Within MS2, Cu2ZnSnS4 (I-4) (at 8 GPa) is found to have a theoretical direct band gap of 0.712 eV.